compound & space group & system & method & remark & quadrupole coupling eQVzz/h of ⁶⁷Zn [MHz] & net spin on the atom (in its Voronoi cell) [electrons] \\
\hline
InGaZnO4 & P2/m & Li on Zn's site next to N on O's site, Ga and Zn ordered in rows, charge -1, spin 1/2, on the O site with 2 Ga and 2 Zn at a mean 2.03 Å, about Cs symmetry, nucleus: Zn with 1 N at 1.96 Å and 3 O at 1.98 to 2.05 Å, 1.96 Å from the atom with the most spin & PBEsol on HSE06 geometries & - & -15.3 & 0.010 \\
zinc monoxide & - & Zn-site Cu, charge 0, spin 1/2, about Cs symmetry, nucleus: Zn with 4 O at 1.96 to 1.99 Å, 3.17 Å from the atom with the most spin, mean of 2 alike & PBEsol on HSE06 geometries & not a gapped ground state in this method; its structure isn't quite that of the measured centre & -4.21 & 0.004 \\